rhombohedral double perovskite Ba2BiTaO6, substitutional W impurity at the Ba site, 1 in 6
functional: hybrid DFT (HSE06)
ΔE_sub: 7.0 eV

C15 TaCr2, substitutional Ir impurity at the Cr site, 1 in 16
functional: hybrid DFT (HSE06)
density of states within about 0.4 eV of the Fermi energy: 0.718 states/eV per atom